Computed values

amorphous InGaZnO4 of low density (5.53 g/cm³), Ga atom (bonded to 4 O; 3.93 Å from the defect) at interstitial H (charge +1; as a hydroxyl; nearest metals Ga at 2.3 Å, Zn at 2.6 Å, Zn at 2.9 Å, Zn at 3.6 Å and Zn at 3.6 Å) by r²SCAN (remark: not checked against measurements; a learned potential made the glass; includes a lasting rearrangement of the glass; without the cell's charged background, about 0.2 eV higher per unit of positive charge; with the core hole its sign may differ) -> initial-state Ga 1s core-level binding energy shift relative to the Ga average in the defect-free film -0.45 eV, initial-state Ga 1s core-level binding energy shift relative to the same atom in the defect-free structure -0.09 eV